First-principles data

Task: estimate the binary-encounter-Bethe (BEB) theory on G0W0 levels//ωB97X-D3(BJ) result for gaseous RuCpCl(CO)2 (name: dicarbonylchloro(cyclopentadienyl)ruthenium) (remark: not checked against measurements).
Answer: total electron impact ionisation cross-section at 70 eV 27.0 Å², total electron impact ionisation cross-section at 100 eV 26.5 Å², total electron impact ionisation cross-section at 200 eV 21.4 Å², total electron impact ionisation cross-section at 500 eV 12.8 Å² and total electron impact ionisation cross-section at 1000 eV 7.78 Å²

Task: estimate the binary-encounter-Bethe (BEB) theory on Hartree-Fock orbitals with an ωB97M-V threshold result for gaseous Cu(thd)2 (name: bis(2,2,6,6-tetramethyl-3,5-heptanedionato)copper) (remark: not checked against measurements).
Answer: total electron impact ionisation cross-section at 70 eV 58.7 Å², total electron impact ionisation cross-section at 100 eV 58.4 Å², total electron impact ionisation cross-section at 200 eV 47.9 Å², total electron impact ionisation cross-section at 500 eV 29.0 Å² and total electron impact ionisation cross-section at 1000 eV 17.8 Å²

Q: What does binary-encounter-Bethe (BEB) theory on G0W0 levels//ωB97X-D3(BJ) give for gaseous InCl2 (name: indium dichloride) (remark: not checked against measurements)?
A: The total electron impact ionisation cross-section at 70 eV is 11.2 Å², the total electron impact ionisation cross-section at 100 eV is 10.8 Å², the total electron impact ionisation cross-section at 200 eV is 8.55 Å², the total electron impact ionisation cross-section at 500 eV is 5.09 Å² and the total electron impact ionisation cross-section at 1000 eV is 3.11 Å².

Q: What does binary-encounter-Bethe (BEB) theory on G0W0 levels//ωB97X-D3(BJ) give for gaseous SeO(OH) (name: hydroxooxoselenium) (remark: not checked against measurements)?
A: The total electron impact ionisation cross-section at 70 eV is 7.14 Å², the total electron impact ionisation cross-section at 100 eV is 7.15 Å², the total electron impact ionisation cross-section at 200 eV is 5.92 Å², the total electron impact ionisation cross-section at 500 eV is 3.59 Å² and the total electron impact ionisation cross-section at 1000 eV is 2.20 Å².